First-principles data

| Crystal | Symmetry | System | Functional | Remark | Result |
|---|---|---|---|---|---|
| c-indium oxide | - | Pd_In, charge 0, spin 1/2, on the In site with 6 O at a mean 2.18 Å, about Ci symmetry, nucleus: In with 6 O at 2.14 to 2.24 Å, 3.35 Å from the atom with the most spin, mean of 2 alike, the lower in axial coupling's size of 2 such | DD-PBE0 on HSE06 geometries | - | indium-115 quadrupole coupling constant eQV_zz/h 148 MHz; spin-up minus spin-down electron count in the atom's Voronoi cell -0.001 electrons |
| monoclinic zirconia | - | In_Zr, charge +1, spin 1, about C1 symmetry, nucleus: In with 6 O at 2.08 to 2.34 Å, part of the defect, 2.21 Å from the atom with the most spin | PBEsol on HSE06 geometries | a lower, rearranged state exists | indium-115 quadrupole coupling constant eQV_zz/h 128 MHz; spin-up minus spin-down electron count in the atom's Voronoi cell -0.001 electrons |
| hexagonal gallium nitride | - | (In_Ga–Fᵢ) defect complex, charge 0, spin 1/2, about C1 symmetry, nucleus: In with 4 N at 2.12 to 2.14 Å, part of the defect, 3.44 Å from the atom with the most spin | DD-PBE0 on HSE06 geometries | this charge is never the stable one; the sign means little, as η is near 1 | indium-115 quadrupole coupling constant eQV_zz/h 84.4 MHz |
| monoclinic hafnium oxide | P2₁/c | (In_Hf–N_O) defect complex, charge +1, spin 1/2, on the O site with 3 Hf at a mean 2.08 Å, about C1 symmetry, nucleus: In with 6 O at 2.09 to 2.31 Å, part of the defect, 3.1 Å from the atom with the most spin | HSE06 | - | indium-115 quadrupole coupling constant eQV_zz/h 187 MHz; quadrupole asymmetry parameter 0.38; spin-up minus spin-down electron count in the atom's Voronoi cell 0.000 electrons |